{"formula": "Sc3Ca2Li3", "sg": "#38", "xc": "PBEsol", "remark": "doubtful: the cell and its end members may not have kept one structure", "E_mix (ref. Ca5Sc3 and Li5Sc3, both Cmmm) [meV atom⁻¹]": 33.83}
{"formula": "cubic K3Bi", "sg": "Fm-3m", "case": "neutral Bi vacancy, 32-atom cell, K-rich", "xc": "PBEsol", "remark": "doubtful", "ΔEf [eV]": 1.10}
{"formula": "Pd2Pt8Rh(100)", "sg": "#12", "case": "film thickness 6.8 Å", "xc": "HSE06", "electron work function [eV]": 5.05}
{"formula": "Fe2Ir", "sg": "C2/m", "case": "(100) surface, 8.3 Å film", "xc": "PBEsol", "N(E) within ~0.2 eV of EF [states/eV per atom]": 1.253, "electron spin polarization in an energy window around EF [%]": 1.65, "largest local spin magnetic moment μ_spin [μB]": 2.818}